At the r²SCAN level, SrPd2Zn2 (112) [I4/mmm] shows a workfunction of 3.5 eV.
According to r²SCAN, the (001) surface of ScV2Al4 [I4/mmm] has a workfunction of 3.7 eV.
At the r2SCANh level, ZrSb12O20 [I23] shows a calculated energy band gap of 3.4 eV.
At the r²SCAN level, La3AlC3 [Pnma] shows a magnetic moment of 0.0 μ_B/atom.